Simulation summary

At the r2SCAN level, a (11-20) film of NbRuCo (about 8 Å thick, with Cu for the outermost Co) shows a density of states within about 0.2 eV of the Fermi level of 0.811 states/eV per atom.

According to LDA, a thin (10-10)-oriented layer of Zr3C2N (parent-cubic {211} orientation, thickness of about 8 Å, with replacement of the outermost carbon by silicon) has a density of states within about 0.2 eV of the Fermi level of 0.538 states/eV per atom.

At the r2SCAN level, the (100) surface of Ta4MoC4 (I4/m) (13.8 Å film) shows a density of states within about 0.2 eV of the Fermi level of 0.354 states/eV per atom.

At the PBEsol level, InSnSb (11-20) (P63mc, hexagonal) (thickness t = 4.2 Å) (remark: doubtful) shows a density of states within about 0.2 eV of the Fermi level of 0.447 states/eV per atom.

At the PBEsol level, Ti3Co2Ga3 (10-10) (P-62m, hexagonal) (thickness t = 5.7 Å) shows a density of states within about 0.2 eV of the Fermi level of 0.799 states/eV per atom.

According to PBEsol, the (11-20) surface of Y4PdCu2Zn (R-3m) (7.3 Å film) has a density of states within about 0.2 eV of the Fermi level of 0.883 states/eV per atom.

At the PBEsol level, the (100) surface of HfGeS (P4/nmm) (9.0 Å film) shows a density of states within about 0.2 eV of the Fermi level of 0.324 states/eV per atom.

At the SCAN+rVV10 level, the (111) surface of Ti2Rh6B (Fm-3m) (18.0 Å film) shows a density of states within about 0.2 eV of the Fermi level of 0.693 states/eV per atom.

According to PBEsol, NbWMo2 (110) (F-43m, cubic) (thickness t = 9.0 Å) (remark: doubtful) has a density of states within about 0.2 eV of the Fermi level of 0.730 states/eV per atom.

At the N12 level, HfPd3Al2 (10-10) (P-3m1, trigonal) (thickness t = 7.7 Å) shows a density of states within about 0.2 eV of the Fermi level of 0.583 states/eV per atom.

According to mBEEF, TaPd2 (100) (Immm, orthorhombic) (thickness t = 5.7 Å) has a density of states within about 0.2 eV of the Fermi level of 1.183 states/eV per atom.

At the MS1 level, BaSi2 (010) (C2/m, monoclinic) (thickness t = 6.3 Å) shows a density of states within about 0.2 eV of the Fermi level of 0.172 states/eV per atom.

According to MGGAC, MgYCu2 (110) (Fm-3m, cubic) (thickness t = 11.6 Å) has a density of states within about 0.2 eV of the Fermi level of 0.730 states/eV per atom.

At the PBEsol level, CaNiPN (100) (P4/nmm, tetragonal) (thickness t = 9.0 Å) shows a density of states within about 0.2 eV of the Fermi level of 0.440 states/eV per atom.

At the BLYP level, Ta3W2Mo3 (100) (Immm, orthorhombic) (thickness t = 4.8 Å) shows a density of states within about 0.2 eV of the Fermi level of 1.256 states/eV per atom.

At the PBEsol level, W5Cr (110) (C2/m, monoclinic) (thickness t = 8.9 Å) shows a density of states within about 0.2 eV of the Fermi level of 0.812 states/eV per atom.

According to r²SCAN+rVV10, LaCuNiGe2 (100) (P4/nmm, tetragonal) (thickness t = 4.2 Å) has a density of states within about 0.2 eV of the Fermi level of 0.446 states/eV per atom.

According to HISS, ScRuPtSn (I-4m2) has a density of states within about 0.2 eV of the Fermi level of 0.199 states/eV per atom and a mean Fermi velocity of 9.965 10⁵ m/s.

According to PBEsol, AuCuZn2 (100) (Pmmn, orthorhombic) (thickness t = 4.4 Å) (remark: doubtful) has a density of states within about 0.2 eV of the Fermi level of 0.301 states/eV per atom.

According to PBEsol, Ta2W4Mo (010) (Cm, monoclinic) (thickness t = 4.5 Å) has a density of states within about 0.2 eV of the Fermi level of 1.078 states/eV per atom.

According to optB88-vdW, YScIrZn (110) (F-43m, cubic) (thickness t = 4.7 Å) has a density of states within about 0.2 eV of the Fermi level of 1.077 states/eV per atom.

At the PBEsol level, Sc3GeN (100) (P4/mbm, tetragonal) (thickness t = 9.1 Å) shows a density of states within about 0.2 eV of the Fermi level of 0.967 states/eV per atom.

According to optPBE-vdW, the (110) surface of TaPd5Al4 (P4/mmm) (4.2 Å film) (remark: doubtful) has a density of states within about 0.2 eV of the Fermi level of 0.474 states/eV per atom.

According to PBEsol, CaAuBi2 (I4/mmm) has a density of states within about 0.2 eV of the Fermi level of 0.529 states/eV per atom, a shear modulus (Hill average) of 13.49 GPa, a Young's modulus (Hill average) of 37.48 GPa, an elastic constant C11 of 75.03 GPa, an elastic constant C12 of 45.42 GPa and an elastic constant C13 of 49.02 GPa.

At the MS0 level, a thin (110)-oriented layer of Nb4W3Mo4 (~9 Å thick, indexed on the ordered crystal's axes) shows a density of states within about 0.2 eV of the Fermi level of 0.720 states/eV per atom.

According to r²SCAN+D3(BJ)-ATM, Mg4Pd3Au (11-20) (R-3m, rhombohedral) (thickness t = 11.2 Å) has a density of states within about 0.2 eV of the Fermi level of 0.343 states/eV per atom.

According to PBEsol, Mg2AuAg (110) (Fm-3m, cubic) (thickness t = 13.8 Å) has a density of states within about 0.2 eV of the Fermi level of 0.337 states/eV per atom.

According to PBEsol, a thin (100)-oriented layer of Ti2Al3 (parent-cubic {110} orientation, thickness of about 8 Å, with replacement of the outermost aluminum by magnesium) has a density of states within about 0.2 eV of the Fermi level of 0.984 states/eV per atom.

According to HSE06, Sc3IrGa5 (10-10) (P-62m, hexagonal) (thickness t = 11.4 Å) has a density of states within about 0.2 eV of the Fermi level of 0.336 states/eV per atom.

At the HSE06 level, Rb2PdPtO4 (010) (Amm2, orthorhombic) (thickness t = 4.9 Å) shows a density of states within about 0.2 eV of the Fermi level of 0.494 states/eV per atom.

At the r2SCAN level, Ti3Nb (010) (Amm2, orthorhombic) (thickness t = 7.9 Å) shows a density of states within about 0.2 eV of the Fermi level of 1.238 states/eV per atom.

At the LDA level, an atomically thin sheet of ScTeSe4 (C2/m, monoclinic) (thickness of 3 layers) (remark: doubtful: the cells may differ in a second way, such as a distortion that only some of them made, so their differences needn't come from the stated change) shows a density of states within about 0.2 eV of the Fermi level of 0.317 states/eV per atom.